Calculated properties

Within r2SCAN+U, CaMn$_{3}$O$_{5}$ (P2$_{1}$/m, #11) is found to have a net magnetic moment of 0.00 μB per atom. GdLuSb$_{2}$ (R$\bar{3}$m, #166) was studied in r2SCAN+rVV10, where its net magnetic moment equals 0.00 μB per atom. Within r2SCAN, Ta3Mn8Al (P3m1) is found to have a net magnetic moment of 0.00 μB per atom. Within r2SCAN+U, AgCuGaF$_{6}$ (C2/c, #15) is found to have a net magnetic moment of 0.00 μB per atom. Within r2SCAN, Y$_{5}$Sc$_{4}$Ga$_{4}$ (I4/m, #87) is found to have a net magnetic moment of 0.01 μB per atom. Within r2SCAN, Ba3Sr (P2/m) is found to have a net magnetic moment of 0.00 μB per atom. Within r2SCAN, NiIrGe (Pnma, #62) is found to have a net magnetic moment of 0.12 μB per atom. MnPaNSe$_{2}$ (P4/nmm, #129) was studied in r2SCAN, where its net magnetic moment equals 0.00 μB per atom. Ba2AcPuO6 (P21/c) was studied in r2SCAN, where its net magnetic moment equals 0.00 μB per atom. Within r2SCAN+rVV10, IrClF4 (P21) is found to have a net magnetic moment of 0.00 μB per atom. Within r2SCAN, D03-ordered CrFe$_{3}$ is found to have a net magnetic moment of 1.43 μB per atom. VCr3Rh12 (P4/mmm) was studied in r2SCAN, where its net magnetic moment equals 0.00 μB per atom.